First-principles data

Formula, Symmetry, Method, Remark, Result
monoclinic NiN2S2, "C2/m, No. 12", r2SCAN+rVV10 shifted to the HSE06 gap, -, refractive index extrapolated to infinite wavelength 3.19; high-frequency dielectric constant ε∞ 10.2; optical constant n at 589 nm 3.16; birefringence Δn at long wavelengths 1.134; Δn(589 nm) 0.644; threshold energy for direct absorption of 1 per micrometer 1.56 eV
orthorhombic CaNiIn, "Pnma, No. 62", r²SCAN, -, avg. Bader charge (Ca) 1.32 e; avg. Bader charge (Ni) -0.96 e; avg. Bader charge (In) -0.37 e
olivine-type CaYbInS4, -, r2SCAN+rVV10, -, Yb-site μ_spin magnitude (incl. SOC) 0.69 Bohr magnetons
triclinic stannic pyrophosphate (SnP2O7), "P-1, No. 2", r²SCAN, -, B/G 1.44; longitudinal wave speed cL 4.86 km s⁻¹; vt 2.92 km s⁻¹; average sound speed v_avg 3.23 km s⁻¹; θD 403 K; minimum lattice contribution to the thermal conductivity 1.0 W/(m K)
hexagonal Sr3OsN3, "P6_3/m, No. 176", r²SCAN, -, Os-site μ_spin magnitude (incl. SOC) 0.54 Bohr magnetons; N-site μ_spin magnitude (incl. SOC) 0.17 Bohr magnetons
monoclinic AgRu(SO4)2, "C2/m, No. 12", HSE06, -, max. abs. magnetic moment per Ru atom (within atomic spheres) 0.65 Bohr magnetons
tetragonal La2Sn, "I4/mmm, No. 139", r²SCAN, -, principal EFG component Vzz at the La site 15.1 ×10²¹ V/m²; La quadrupolar asymmetry parameter ηQ 0.00; La quadrupolar coupling constant CQ (absolute value) 75.5 MHz; max. NQR freq. (La) 16.2 MHz
monoclinic Li2BiNpSe4, "P2/m, No. 10", r²SCAN, -, Np-site μ_spin magnitude (incl. SOC) 3.58 Bohr magnetons; net μ_spin (SOC) 3.87 μB per formula unit
orthorhombic TaAl2, "Pnma, No. 62", r²SCAN, -, elastic stiffness C44 108 GPa; elastic stiffness C55 85.7 GPa; elastic stiffness C66 125 GPa
orthorhombic YPtZn2Ga, "Imm2, No. 44", r²SCAN, -, Y 4d electron count per atom (filled states) 2.2; barycentre of the filled part of the Y 4d band referenced to the Fermi energy -2.61 eV; Pt 5d electron count per atom (filled states) 9.1; barycentre of the filled part of the Pt 5d band referenced to the Fermi energy -3.59 eV; Zn 3d electron count per atom (filled states) 9.9; barycentre of the filled part of the Zn 3d band referenced to the Fermi energy -7.56 eV
monoclinic BaSb2O4, "C2/m, No. 12", r2SCAN+rVV10 shifted to the HSE06 gap, -, 589 nm refractive index for polarization 33° off the c-axis 1.96; n(589 nm) at 28° from the a axis 1.97; refractive index at 589 nm for light polarized along b 2.08
triclinic Mg8Ga3Sn3, "P-1, No. 2", r²SCAN, -, nearest-neighbour bond length d(Mg–Ga) 2.91 Å; nearest-neighbour bond length d(Mg–Sn) 3.02 Å
monoclinic YAg5, "C2/m, No. 12", r²SCAN, -, interband imaginary permittivity ε″ at 0.5 eV 66; interband imaginary permittivity ε″ at 0.75 eV 45; interband imaginary permittivity ε″ at 1 eV 28; interband imaginary permittivity ε″ at 1.25 eV 17; interband imaginary permittivity ε″ at 1.5 eV 13; interband imaginary permittivity ε″ at 2 eV 9.7
K3Al2(PO4)3, Pna21, r²SCAN, -, electron effective mass mn* (density of states) 0.55 m_0; effective conduction band density of states (300 K) 1e+19 cm^-3; energy separation to the next conduction band 0.38 eV; hole DOS effective mass 22 m_0; VB effective density of states at 300 K 2.5e+21 cm^-3; energy separation between the two highest valence bands 0.00 eV
K4CdP2, R-3m, r2SCAN+rVV10, -, nearest-neighbour bond length d(Cd–P) 2.39 Å; nearest-neighbour bond length d(K–P) 3.21 Å
tetragonal Ca2CuO2Br2, "I4/mmm, No. 139", r2SCAN+U+rVV10, -, Cu quadrupolar coupling constant CQ (absolute value) 47.8 MHz; max. NQR freq. (Cu) 23.9 MHz; principal EFG component Vzz at the O site 8.68 ×10²¹ V/m²; O quadrupolar asymmetry parameter ηQ 0.25; O quadrupolar coupling constant CQ (absolute value) 5.37 MHz; max. NQR freq. (O) 1.59 MHz
tetragonal Fe2Rh4InGa, "P4/mmm, No. 123", r²SCAN, -, rhodium site moment 0.59 Bohr magnetons
monoclinic Ba5Si8O21, "C2/c, No. 15", r2SCAN shifted to the HSE06 gap, -, refractive index extrapolated to infinite wavelength 1.62; high-frequency dielectric constant ε∞ 2.61; optical constant n at 589 nm 1.63; birefringence Δn at long wavelengths 0.022; Δn(589 nm) 0.023; Abbe number Vd 68
triclinic C8H8INO4S, "P-1, No. 2", HSE06, -, computed smallest direct gap 4.47 eV; computed Eg^SOC 4.37 eV; computed smallest same-k valence-to-conduction gap with SOC 4.37 eV
Nb2CrB2, P4/mbm, r²SCAN, -, principal EFG component Vzz at the Nb site 2.11 ×10²¹ V/m²; Nb quadrupolar asymmetry parameter ηQ 0.72; Nb quadrupolar coupling constant CQ (absolute value) 16.4 MHz; max. NQR freq. (Nb) 2.61 MHz; principal EFG component Vzz at the Cr site 1.09 ×10²¹ V/m²; Cr quadrupolar asymmetry parameter ηQ 0.00
TlMgF3, Pm-3m, r²SCAN, -, computed bandgap energy 4.65 eV
tetragonal TlBi2O4Cl, "P4/mmm, No. 123", r2SCAN shifted to the HSE06 gap, -, computed onset–gap separation (E_onset − E_gap) 0.65 eV; threshold energy for direct absorption of 10 per micrometer 3.94 eV; α_direct at λ = 589 nm 0.00 per μm; theoretical maximum power conversion efficiency of a 0.5 μm thick solar cell from direct absorption 3.1 %
Pd2Zn, Pnma, r²SCAN, -, elastic stiffness C44 64.3 GPa; elastic stiffness C55 30.5 GPa; elastic stiffness C66 57.3 GPa
monoclinic NaCa2YCl8, "P2/m, No. 10", HSE06, -, computed smallest direct gap 6.31 eV; computed Eg^SOC 6.22 eV
orthorhombic Sc6CrRu5, "Cmmm, No. 65", r²SCAN, "metallic, and in good metals electrons carry most of the heat", B/G 2.35; longitudinal wave speed cL 5.56 km s⁻¹; vt 2.90 km s⁻¹; average sound speed v_avg 3.24 km s⁻¹; θD 378 K; minimum lattice contribution to the thermal conductivity 0.97 W/(m K)
LaMg4Al2, Cmmm, r²SCAN, -, Al quadrupolar coupling constant CQ (absolute value) 0.843 MHz; max. NQR freq. (Al) 0.243 MHz
monoclinic Ca3Ag4Ga2, "C2/m, No. 12", r²SCAN, "metallic, and in good metals electrons carry most of the heat", B/G 2.43; longitudinal wave speed cL 3.82 km s⁻¹; vt 1.97 km s⁻¹; average sound speed v_avg 2.21 km s⁻¹; θD 232 K; minimum lattice contribution to the thermal conductivity 0.54 W/(m K)
Ta2Nb5Cr, Pbam, r²SCAN, -, electronic DOS at the Fermi energy 0.96 per eV per atom
rhombohedral Rb3CeAc3O8, "R-3m, No. 166", r²SCAN, -, Rb 4p electron count per atom (filled states) 5.9; centroid of the occupied Rb 4p PDOS (E_VBM = 0) -10.01 eV; Ce 5d electron count per atom (filled states) 1.5; centroid of the occupied Ce 5d PDOS (E_VBM = 0) -1.76 eV; Ce 4f electron count per atom (filled states) 0.9; centroid of the occupied Ce 4f PDOS (E_VBM = 0) -0.61 eV
monoclinic Y2Zr4Al3N3, "C2/c, No. 15", r²SCAN, -, worst-axis ρ0λ 49.5 ×10⁻¹⁶ Ω m²
tetragonal ScPd6Au, "P4/mmm, No. 123", r²SCAN, -, Sc 3d electron count per atom (filled states) 1.7; barycentre of the filled part of the Sc 3d band referenced to the Fermi energy -2.53 eV; Pd 4d electron count per atom (filled states) 9.3; barycentre of the filled part of the Pd 4d band referenced to the Fermi energy -2.46 eV; Au 5d electron count per atom (filled states) 9.7; barycentre of the filled part of the Au 5d band referenced to the Fermi energy -4.10 eV
monoclinic Mn3O2F6, "Pc, No. 7", r2SCAN+U, -, slope of ln(magnetic moment) vs. ln(volume) 0.16; bulk modulus −V(∂P/∂V) 81.5 GPa